Computed values

Ca2 Ge1 Se4 Sn1 in P2/m, no. 10 by DFT-r2SCAN -> r2SCAN gap without the coupling 1.22 eV